First-principles data

We ran HSE06 hybrid DFT on OsCuAc$_2$O$_8$ (space group P-1) and found that its theoretical direct band gap is 1.01 eV and its theoretical E$_{gap}$ with SO coupling is 0.91 eV.
When CrCs$_2$Se$_2$S (space group C2/c) is calculated with r²SCAN+rVV10, the theoretical direct band gap is 0.38 eV.
When AgKS$_2$O$_7$ (space group P-1) is calculated with HSE06 hybrid DFT, the theoretical direct band gap is 4.96 eV and the theoretical E$_{gap}$ with SO coupling is 4.91 eV.
We ran HSE06 hybrid DFT on Mg$_3$LaAs$_3$ (space group Pnma) and found that its theoretical direct band gap is 0.95 eV and its theoretical E$_{gap}$ with SO coupling is 0.87 eV.
When C$_{10}$H$_9$NO$_4$ (space group P-1) is calculated with HSE06 hybrid DFT, the theoretical direct band gap is 3.23 eV and the theoretical E$_{gap}$ with SO coupling is 3.15 eV.
We ran HSE06 hybrid DFT on Tl2DyScS4 (space group P2/m) (remark: 4f levels left out) and found that its theoretical direct band gap is 2.04 eV, its theoretical E$_{gap}$ with SO coupling is 1.38 eV and its theoretical minimum vertical band gap in the presence of SOC is 1.99 eV.
When PdCo$_2$K$_2$Se$_4$ (space group Fmmm) is calculated with HSE06 hybrid DFT, the theoretical direct band gap is 1.77 eV.
When InLiK$_2$As$_2$ (space group Cmce) is calculated with HSE06 hybrid DFT, the theoretical direct band gap is 1.45 eV and the theoretical E$_{gap}$ with SO coupling is 1.36 eV.
When AlPS$_4$ (space group P-42c) is calculated with GW (G0W0 from r²SCAN), the theoretical direct band gap is 5.07 eV, the quasiparticle weight at the valence band maximum is 0.78 and the QP weight at the CBM is 0.80.
When RbK2BAs2 (space group C2/c) is calculated with HSE06 hybrid DFT, the theoretical direct band gap is 2.52 eV and the theoretical E$_{gap}$ with SO coupling is 2.04 eV.
We ran HSE06 hybrid DFT on KLaP4O12 (space group P21) and found that its theoretical direct band gap is 7.43 eV and its theoretical E$_{gap}$ with SO coupling is 7.32 eV.
When ZnNiMoO(PO4)2 (space group Pnma) is calculated with HSE06 hybrid DFT, the theoretical direct band gap is 2.01 eV.
When In$_4$MnMgS$_8$ (space group R3m) is calculated with HSE06 hybrid DFT, the theoretical direct band gap is 1.09 eV.
When SrCaGaGeN (space group P21/m) is calculated with HSE06 hybrid DFT, the theoretical direct band gap is 1.24 eV and the theoretical E$_{gap}$ with SO coupling is 0.49 eV.
When LiClO4·3H2O (space group P63mc) is calculated with HSE06 hybrid DFT, the theoretical direct band gap is 7.75 eV and the theoretical E$_{gap}$ with SO coupling is 7.75 eV.
When LaTl$_2$KBr$_6$ (space group P2$_1$/c) is calculated with r²SCAN+rVV10, the theoretical direct band gap is 3.90 eV and the theoretical E$_{gap}$ with SO coupling is 3.64 eV.
We ran r2SCAN meta-GGA on FrAmSe$_2$O$_8$ (space group P-1) and found that its theoretical direct band gap is 0.72 eV and its theoretical E$_{gap}$ with SO coupling is 0.50 eV.
We ran HSE06 hybrid DFT on AgIrS2 (space group P63/mmc) and found that its theoretical direct band gap is 2.12 eV, its theoretical E$_{gap}$ with SO coupling is 1.84 eV and its theoretical minimum vertical band gap in the presence of SOC is 2.08 eV.
When Zn$_6$Ba$_3$Si$_4$TeO$_{20}$ (space group C2/m) is calculated with HSE06 hybrid DFT, the theoretical direct band gap is 4.82 eV, the theoretical E$_{gap}$ with SO coupling is 4.71 eV and the theoretical minimum vertical band gap in the presence of SOC is 4.82 eV. Measurements on Zn6Ba3Si4TeO20 (monoclinic) find a band gap of 4.4 eV.
We ran HSE06 hybrid DFT on BiK$_2$Rb$_4$Sb (space group P-6m2) and found that its theoretical direct band gap is 0.64 eV, its theoretical E$_{gap}$ with SO coupling is 0.21 eV and its theoretical minimum vertical band gap in the presence of SOC is 0.21 eV.
When Cs2VO4H (space group Cmc21) is calculated with HSE06 hybrid DFT, the theoretical direct band gap is 5.23 eV and the theoretical E$_{gap}$ with SO coupling is 5.22 eV.
We ran HSE06 hybrid DFT on GaGeAsS (space group P3m1) and found that its theoretical direct band gap is 1.53 eV and its theoretical E$_{gap}$ with SO coupling is 1.50 eV.
We ran GW (G0W0 from r²SCAN) on Ba$_3$P$_6$O$_6$N$_8$ (space group P-3) and found that its theoretical direct band gap is 6.98 eV, its quasiparticle weight at the valence band maximum is 0.80, its QP weight at the CBM is 0.85, its theoretical E$_{gap}$ with SO coupling is 6.98 eV and its theoretical minimum vertical band gap in the presence of SOC is 6.98 eV.
We ran r2SCAN meta-GGA on WAc$_2$N$_4$ (space group C2/m) and found that its theoretical direct band gap is 2.31 eV and its theoretical E$_{gap}$ with SO coupling is 2.09 eV.